Computed values

Crystal & Space group & Case & Theory & Remark & Result \\
\hline
Ga2PAs & - & (110) film, about 10 Å thick, with N for the outermost As & r²SCAN & doubtful: the cells may differ in a second way, such as a distortion that only some of them made, so their differences needn't come from the stated change & ionization potential 4.8 eV \\
Ga$_6$InSb$_7$ & P1, No. 1 & neutral antimony vacancy defect (VSb) (site 2 of 4), pure-element reservoirs, 28-atom supercell & r²SCAN & doubtful & formation energy E$_f$ 3.2 eV \\
Zr$_2$Mg$_3$ & R$\bar{3}$m, No. 166 & - & EAM (force field) & - & mean atomic volume 23 Å³ per atom \\
BiMgBaH (101) & P4/nmm, No. 129 & 8.4 Å thick film & r²SCAN & - & ionization potential 4.4 eV \\
Ge7Si4C & Cm & neutral Ge vacancy (site 4 of 7), 36-atom cell & HSE & - & mean density of states in a window of roughly ±0.4 eV centred on E$_F$ 0.113 states/eV per atom \\
TiCo4Al3 & I4/mmm & - & TM & - & mean density of states in a window of roughly ±0.4 eV centred on E$_F$ 0.449 states/eV per atom; spin polarization around the Fermi energy 57.44 %; highest spin moment of any atom 0.406 Bohr magnetons \\
In$_2$Ir & I4/mcm, No. 140 & - & GGA-PBEsol & - & lowest optical-branch frequency at the BZ center (negative for an imaginary mode) 64.76 1/cm \\
Al$_4$Ca$_3$SrO$_{10}$ & P1, No. 1 & - & rigid-ion Morse (force field) & doubtful: the cell and its end members may not have kept one structure & energy relative to the composition-weighted average of Ca$_2$Al$_2$O$_5$ and Sr$_2$Al$_2$O$_5$ in their Ima2 forms 4.336 meV per atom \\
Al$_2$Co$_2$Si & P$\bar{3}$m1, No. 164 & cadmium-for-aluminum substitution (CdAl), 1/12 substitution & SevenNet-l3i5 (machine-learned potential) & - & substitution energy 1.4 eV \\
MnBi$_2$ZnO$_6$ & R3, No. 146 & - & HSE & - & calculated widest band gap in the vicinity of the Fermi level 2.241 eV; calculated gap between the highest occupied and lowest unoccupied levels 2.241 eV; highest spin moment of any atom 2.732 Bohr magnetons \\
Zn$_3$ZrY$_2$ (10$\bar{1}$0) & P$\bar{3}$m1, No. 164 & 8.4 Å thick film & HSE & - & work function 3.1 eV \\
AlCr$_2$C MAX phase & - & rhenium-for-aluminum substitution (ReAl), 1/8 substitution & GGA-PBEsol & - & mean density of states in a window of roughly ±0.4 eV centred on E$_F$ 0.858 states/eV per atom; spin polarization around the Fermi energy 0.67 %; total magnetization of the cell 0.211 Bohr magnetons; highest spin moment of any atom 0.347 Bohr magnetons \\
V$_2$TiBaO$_8$ & C2/m, No. 12 & - & HISS+SOC & - & calculated minimum vertical band gap 4.620 eV \\
Ni$_5$Mn & - & (10$\bar{1}$0) slab, approximately 7 Å in thickness, {11-20}-oriented in the parent hexagonal frame, palladium in place of the outermost nickel & r²SCAN & - & magnetization M 1.1 μ_B/atom \\
Ni$_2$B (001) & Pnma, No. 62 & 12.5 Å thick film & r²SCAN & - & mean density of states in a window of roughly ±0.2 eV centred on E$_F$ 0.574 states/eV per atom \\
NbSn2S6 & C2/m & - & optPBE-vdW & - & mean density of states in a window of roughly ±0.4 eV centred on E$_F$ 0.295 states/eV per atom \\